Al adatom on Al/Pt-terminated fluorite PtAl2(110), ideal, unreconstructed surface; RPBE (remark: the same calculation in r2SCAN missed its lab check on pure metals' adatoms; this ideal face wouldn't be stable in equilibrium); migration barrier along [-110] 0.76 eV; migration barrier across [-110] 1.44 eV
diffusion of the pair of substitutional Si and a vacancy on Ti sites along the Σ3 (111)[1-10] symmetric tilt grain boundary in rock-salt TiN; PBEsol (remark: not checked against measurements); migration barrier along [1-10] 3.76 eV; migration barrier along [11-2] 3.76 eV; lowest-direction migration energy relative to bulk -0.21 eV; migration barrier in the easiest direction minus the bulk's, plus the segregation energy -0.14 eV
fluorite-type CoSi2 (space group Fm-3m), Ti migration by the vacancy mechanism, path: the lowest for long-range travel, on Co's site, paired with a vacancy of Co; RPBE (remark: not checked against measurements); migration energy barrier 2.62 eV; activation volume for migration (positive when the barrier increases with pressure) 6.9 Å3; lowest slope of migration energy vs. tensile biaxial strain in the (001) plane among hop orientations -185 meV/%; dE_m/dε for in-plane biaxial strain, (001) plane (ε > 0 in tension, max. over orientations) 65 meV/%; smallest signed change in migration barrier per unit tensile strain over all orientations, uniaxial stress along [100] -91 meV/%; highest change in migration barrier per unit tensile strain over all orientations, uniaxial stress along [100] 63 meV/%
Li adatom on the mixed Al–Li termination of L1_2-type Al3Li(111), most stable of the surface-atom displacements tried in the original surface cell; PBEsol (remark: the same calculation in r2SCAN missed its lab check on pure metals' adatoms; this form of the face wouldn't be stable in equilibrium); migration barrier along [10-1] 0.27 eV; migration barrier across [10-1] 0.28 eV
cubic scandium(III) oxide, B interstitial migration, path: the lowest for long-range travel, charge +3; PBEsol (remark: not checked against measurements); migration energy barrier 1.98 eV
ruthenium aluminide (space group Pm-3m), vacancy-mediated migration of Cu, substitutional on the Ru site, paired with V_Ru; RPBE on r2SCAN geometries (remark: not checked against measurements; an upper bound; activation energies built on it missed their lab check); activation energy for migration in three dimensions 2.23 eV; highest saddle-point energy for solute jumps, relative to the most stable solute–vacancy pair 1.69 eV
the Lu adatom on Al/Lu-terminated L12 Al3Lu(100), ideal cut, lowest-energy termination; r2SCAN (remark: this method missed its lab check on pure metals' adatoms; uses lower magnetic states in which it wasn't relaxed); migration energy barrier 0.11 eV; activation energy for diffusion (formation + migration), stoichiometric crystal at 300 °C 3.03 eV
zirconium mononitride (space group Fm-3m), vacancy-mediated migration of Cu, substitutional on the N site, paired with V_N; optB86b-vdW on r2SCAN geometries (remark: not checked against measurements; activation energies built on it missed their lab check); activation energy for migration in three dimensions 3.09 eV; highest saddle-point energy for solute jumps, relative to the most stable solute–vacancy pair 2.90 eV
c-indium sesquioxide, Ru interstitial migration, path: the lowest for long-range travel, charge +2; PBEsol (remark: a change of spin could lower the barrier; not checked against measurements); migration energy barrier 2.04 eV; activation volume for migration (positive when the barrier increases with pressure) 9.4 Å3
NiSi (space group Pnma), Si on Ni's site paired with one Ni vacancy; PBEsol (remark: the same calculation in r2SCAN missed its lab check on diffusion in compounds; a lower path may exist); migration barrier along the a axis 2.27 eV; Q_a (E_f + E_m), stoichiometric crystal at 300 °C 5.72 eV; a-direction migration barrier E_m (reference: lowest metastable intermediate on the path) 2.16 eV; migration barrier along b 2.04 eV; E_f + E_m for diffusion along [010], stoichiometric crystal at 300 °C 5.49 eV; migration barrier along the b axis relative to the lowest metastable state on the path 1.91 eV
indium(III) phosphide, vacancy-mediated Sn diffusion on the In sublattice, path: the lowest for long-range travel, charge -2; PBEsol; migration energy barrier 1.78 eV